Simulation summary

SevenNet-l3i5+D3(BJ) (machine-learned potential) run on InP, neutral In vacancy, 32-site supercell, μ_P at the P-rich limit finished: formation energy E_f = 2.59 eV